{"formula": "Si_3≡C• defect near the interface of SiO2 on the polar faces of 4H-SiC", "case": "1.0 Å deep in 4H-SiC, interface 2, C-face (000-1) 4H-SiC/SiO2", "xc": "HSE", "remark": "one site in one model; shallow levels aren't counted", "most stable defect charge state at the valence-band edge of 4H-SiC [e]": 0.00, "stable charge state at the CBM of 4H-SiC [e]": -1}